First-principles data

When Li2Ba6AgRe3N12 [P21/m] (gap: HSE06) is calculated with r²SCAN with the gap of HSE06, with independent particles, the film thickness required to reach an optical density of 3 at 193 nm is 89 nm, the n_film(193 nm) is 2.25 and the thin-film extinction coefficient (k) at λ = 193 nm is 1.17.
When Ni2CrWO8 [Amm2] (gap: HSE06) is calculated with r²SCAN with the gap of HSE06, with independent particles, the film thickness required to reach an optical density of 3 at 193 nm is 92 nm, the n_film(193 nm) is 2.22 and the thin-film extinction coefficient (k) at λ = 193 nm is 1.13.
When Ti2O [P42/mnm] (gap: HSE06) is calculated with r²SCAN, with independent particles, the film thickness required to reach an optical density of 3 at 193 nm is 79 nm, the n_film(193 nm) is 0.59 and the thin-film extinction coefficient (k) at λ = 193 nm is 1.48.
We ran r²SCAN+rVV10, with independent particles on Ir5Se8 [C2/m] (gap: HSE06) and found that its film thickness required to reach an optical density of 3 at 193 nm is 56 nm, its n_film(193 nm) is 2.08 and its thin-film extinction coefficient (k) at λ = 193 nm is 1.89.
We ran r²SCAN+D4, with independent particles on MoW2B3 [Cmcm] (gap: HSE06) and found that its film thickness required to reach an optical density of 3 at 193 nm is 38 nm, its n_film(193 nm) is 2.16 and its thin-film extinction coefficient (k) at λ = 193 nm is 2.71.
We ran r²SCAN, with independent particles on Nb9Bi2O7 [I4mm] (gap: HSE06) and found that its film thickness required to reach an optical density of 3 at 193 nm is 54 nm, its n_film(193 nm) is 1.44 and its thin-film extinction coefficient (k) at λ = 193 nm is 2.04.
When Ag4Li2Te3 [P-3m1] (gap: HSE06) is calculated with r²SCAN+D4 with the gap of HSE06, with independent particles, the film thickness required to reach an optical density of 3 at 193 nm is 52 nm, the n_film(193 nm) is 1.50 and the thin-film extinction coefficient (k) at λ = 193 nm is 2.10.
When ZnAs2Cl2 [R-3m] (gap: HSE06) is calculated with r²SCAN with the gap of HSE06, with independent particles, the film thickness required to reach an optical density of 3 at 193 nm is 83 nm, the n_film(193 nm) is 2.16 and the thin-film extinction coefficient (k) at λ = 193 nm is 1.26.